DFT (r2SCAN) run on MnNi6Zn (space group P-6m2), -1.2% uniaxial strain along [1-100] finished: atomic volume = 11 A^3/atom
hybrid DFT (HSE06) run on AgNi2VS4 (space group P-42m), biaxially strained by +2% in the (001) plane, cell otherwise fixed (remark: doubtful) finished: theoretical Eg = 1.2 eV
DFT (r2SCAN) run on CuCo2CrO4 (space group C2/m), (001) biaxial strain, ε = +2.4% finished: theoretical Eg = 0.0 eV
DFT (r2SCAN) run on ScTiCu4 (space group P4/mmm) finished: net magnetization = 0.1 μB/atom
DFT (r2SCAN) run on NiCuAg (space group Imma), at 4.5 GPa finished: atomic volume = 13 A^3/atom
WC run on MoNi2 (space group P6/mmm) finished: average DOS within approximately ±0.2 eV of the Fermi level = 0.903 states/eV per atom, average Fermi velocity = 3.878 10⁵ m/s
DFT (PBEsol) run on TiTe3 (space group P4/mmm), +2% biaxial strain in the (110) plane finished: atomic volume = 28 A^3/atom
hybrid DFT (HSE06) run on Ti3B2O (space group C2/m) (remark: doubtful: it includes the strain energy of another functional's geometry) finished: heat of formation = -1.3 eV per atom